We ran DFT (PBEsol) on Ag substituting for Ni in NiMg (Pm-3m) (1 in 16) and found that its unit-cell parameter a is 3.029 Å, its average distance from the dopant site to its 8 nearest neighbors is 2.692 Å and its relative change in mean atomic volume is 1.976 %.